Task: estimate the HISS result for interstitial hydrogen near the GeO2/Ge(001) heterointerface (1.7 Å into the amorphous GeO2 from interface 1, bonded to 1 O at charge +1, bonded to 1 H at charge -1) (remark: one site in one model; a metastable level in HSE06; its rebonding leaves an atom further out short of a bond; the defect moves or rebonds away from this site; the H stays a proton, with its electrons on the stack's own atoms; its depth differs with its charge; the same calculation in HSE06 missed its lab check).
Answer: ε(0/-1) − E_VBM, Ge 0.34 eV